{"formula": "rearranged form of amorphous SiO2 with OH", "case": "recoil ejection of OH from the surface, COM kick to OH along the outward normal, 1 O-Si bond to slab, group's O at depth 0.31 Å from topmost atom, A_cell = 1.45 nm², T = 0 K", "xc": "PBEsol on r2SCAN geometries", "remark": "not checked against measurements; a learned potential made the glass", "E_removal (neutral OH to infinite separation, unrelaxed) [eV]": 6.36}